crystal & space group & system & functional & result \\
\hline
Ge5Se7 & C2/m, #12 & +3% axial strain in the [100] direction & DFT (r2SCAN) & largest Ge–ligand distance in the first coordination shell 3.324 Å; mean strain normal to the load axis -0.786 % \\
Co3Ni3GeSi5 & Pmm2, #25 & - & DFT (PBEsol) & largest Ge–ligand distance in the first coordination shell 2.864 Å \\